PBE gives VNbS4 (Cmmm) (+2% biaxial strain in the (001) plane) a total magnetic moment per atom of 0.2 μB/atom.